First-principles data

PW91 predicts that the P_Se defect (2-fold site) in Ba3SrH6N2Se12 (P-6) (1-in-12 replacement) (remark: doubtful: it includes the strain energy of another functional's geometry) has a substitution energy of 0.64 eV.